First-principles data

[GGA-PBE] Cl3 Hg1 Tl1 [No. 221]: incompressibility = 30 GPa
[PET-OMAD-S (machine-learned potential)] ordered W0.5Mo0.5N [No. 187]: energy relative to the P3m1 ordering with 12% unlike pairs = 0.138 meV/atom
[GGA-PBE] ZrGeO4 (zirconium germanate) [No. 4] (remark: doubtful: it includes the strain energy of another functional's geometry): formation energy = -2.33 eV/atom
[EAM (force field)] CoAl4 [I4/m], +1.6% uniaxial strain along [001], other dimensions held: E_strain = 1.764 meV/atom, uniaxial tensile stress (negative in compression) = 2.258 GPa